Simulation summary

## Ba2PdAu3Ga4 (space group P-4m2)
DFT (r2SCAN) results
V/N: 22.4 Å³ per atom

## W2Co3Ag3 (space group Amm2)
PET-OMat-S (machine-learned potential) results
bulk modulus: 144 GPa

## rutile WO2 (space group P42/mnm), at 1.5 GPa
SCAN results
electronic density of states near the Fermi level (within about 0.2 eV): 0.277 states/eV per atom

## UPdAu4 (space group F-43m)
vdW-DF-cx results
formation energy from the elements: -0.04 eV per atom

## Zr3ZnP (space group Cmcm)
DFT (r2SCAN) results
remark: doubtful: it relaxed to a cell whose proportions differ from the given one's by over 8%
Debye temperature derived from elastic moduli: 333.8 K

## LiBaSrO6At (space group F-43m)
PET-MAD-S 1.6 (machine-learned potential) results
Voigt–Reuss–Hill shear modulus: 63.63 GPa
Hill-averaged Young's modulus: 153.3 GPa
elastic constant C11: 148.9 GPa
elastic constant C12: 55.13 GPa
elastic constant C44: 78.05 GPa
ν_H: 0.204

## Zr7TiSi8 (space group Cm)
DFT (r2SCAN) results
mean distance between the titanium site and the 7 closest atoms: 2.732 Å

## V3SnO8 (space group P2), +1.5% biaxial strain in the (100) plane
MACE-MPA-0 (machine-learned potential) results
strain energy per atom: 3.633 meV per atom
direction-averaged in-plane stress σ_ip (positive for tension): 3.580 GPa

## Ca3Ga2O6 (space group I4/mmm), under uniaxial strain of +1% in the [100] direction
DFT (r2SCAN) results
lattice constant c: 19.04 Å
ρ: 4.351 g/cm³
average nearest-neighbor distance: 2.008 Å
smallest first-neighbour distance of oxygen: 1.860 Å
maximum first-shell O–neighbour separation r_max: 1.940 Å
avg. transverse strain ε_T: -0.447 %

## CsNaOsO4 (space group I-4)
MACE-MPA-0 (machine-learned potential) results
Voigt–Reuss–Hill shear modulus: 4.66 GPa
Hill-averaged Young's modulus: 12.78 GPa
elastic constant C11: 32.70 GPa
elastic constant C12: 9.45 GPa
elastic constant C13: 11.38 GPa
elastic constant C33: 21.96 GPa

## Ba2LaTaO6 (space group R-3), -1% (11-20) biaxial strain
DFT (PBEsol) results
remark: doubtful: the cells may differ in a second way, such as a distortion that only some of them made, so their differences needn't come from the stated change
theoretical band gap: 3.58 eV

## ZrNiAuSi2 (space group I-4m2)
SevenNet-0 (machine-learned potential) results
elastic constant C44: 25.90 GPa
ν_H: 0.437
longitudinal wave speed c_L in a polycrystal: 4.731 km s⁻¹
polycrystalline transverse sound velocity: 1.583 km s⁻¹
Debye temperature derived from elastic moduli: 214.2 K

## Mo2FeB2 (space group P4/mbm)
DFT (r2SCAN) results
remark: doubtful: two programs disagree under PBEsol
k at 589 nm: 3.494
k at 193 nm: 2.546

## Nb2C (space group P-3m1), -1% (11-20) biaxial strain
DFT (r2SCAN) results
lattice constant a: 3.115 Å
lattice constant c: 4.933 Å
ρ: 7.859 g/cm³
average nearest-neighbor distance: 2.178 Å
smallest first-neighbour distance of niobium: 2.178 Å
maximum first-shell Nb–neighbour separation r_max: 2.197 Å
experimental value: unstrained Nb2C (Mo2C type, P-3m1): a = 3.122, c = 4.964 Å, density 7.85 g/cm³ (x-ray)

## CoRh (space group Pnma), on the lattice of CoNi
HSEsol results
remark: doubtful: it relaxed to a cell whose proportions differ from the given one's by over 8%
electronic density of states near the Fermi level (within about 0.2 eV): 0.465 states/eV per atom
near-E_F spin polarization: -75.76 %
largest local spin magnetic moment μ_spin: 2.176 μB

## PtRu8 (space group I4/mmm)
DFT (LDA) results
theoretical band gap: 0.00 eV

## MgNbVO6 (space group Cm)
mBJ results
theoretical band gap: 3.16 eV

## MgTi2Ga (space group I-4m2)
MACE-MPA-0 (machine-learned potential) results
bulk modulus: 94 GPa

## LiAgHgTaTe4 (space group P222)
DFT (LDA) results
theoretical band gap: 0.00 eV

## Mn2Ni4PtPd (space group Pmmm)
DFT (r2SCAN) results
maximum first-shell Pd–neighbour separation r_max: 2.608 Å

## K2CdSn (space group Cmcm)
DFT (r2SCAN) results
Voigt–Reuss–Hill shear modulus: 9.18 GPa
Hill-averaged Young's modulus: 22.99 GPa
ν_H: 0.252
longitudinal wave speed c_L in a polycrystal: 2.856 km s⁻¹
polycrystalline transverse sound velocity: 1.644 km s⁻¹

## PtNi7 (space group Cmmm), +2.4% biaxial strain in the (001) plane
DFT (PBEsol) results
electronic density of states near the Fermi level (within about 0.2 eV): 1.647 states/eV per atom
near-E_F spin polarization: -75.95 %
largest local spin magnetic moment μ_spin: 0.660 μB
strain energy per atom: 9.631 meV per atom
direction-averaged in-plane stress σ_ip (positive for tension): 5.481 GPa

## KAg3S2 (space group R-3m)
DFT (r2SCAN) results
V/N: 23.2 Å³ per atom

## InAlSe3 (space group Cmc2_1), +1.5% (010) biaxial strain
HSE06+D3 results
theoretical E_g^dir: 2.039 eV
strain energy per atom: 3.863 meV per atom
direction-averaged in-plane stress σ_ip (positive for tension): 1.610 GPa

## SrGa2 (space group P6/mmm), under uniaxial strain of +4.5% in the [1-100] direction, other dimensions fixed
DFT (r2SCAN) results
electronic density of states near the Fermi level (within about 0.2 eV): 0.411 states/eV per atom
average Fermi velocity: 5.679 10⁵ m/s
σ_uniaxial (tensile > 0): 4.865 GPa

## Ba2Ru2O7 (space group Fd-3m)
SCAN results
electronic density of states near the Fermi level (within about 0.4 eV): 0.849 states/eV per atom

## C18H10O4 (space group P-1)
OFR2 results
theoretical band gap: 1.41 eV

## YIr3Si2 (space group P6/mmm)
hybrid DFT (HSE06) results
bulk modulus: 229 GPa

## UCo5Si3 (space group P4/mmm)
PBEsol+SOC results
remark: doubtful
electronic density of states near the Fermi level (within about 0.2 eV): 1.814 states/eV per atom
largest local spin magnetic moment μ_spin: 1.099 μB
maximum on-site orbital magnetic moment (absolute value): 0.096 μB

## GdAuOSe (space group P4/nmm)
DFT (r2SCAN) results
magnetic moment: 1.75 Bohr magnetons per atom

## Sr2PtCoSi2 (space group P-4m2)
DFT (LDA) results
formation energy from the elements: -0.67 eV per atom

## AgC2N3 (space group Pnma), -3% (001) biaxial strain
DFT (PBEsol) results
remark: doubtful
hole eff. mass (directional harmonic avg.): 1.365 m_e